## BiMgO$_{6}$PdRb in #182
DFT-HSE06 results
calculated E$_{g}$^dir: 3.86 eV

## Mn2TlAsTe in P4/nmm
DFT-HSE06 results
calculated E$_{g}$^dir: 0.54 eV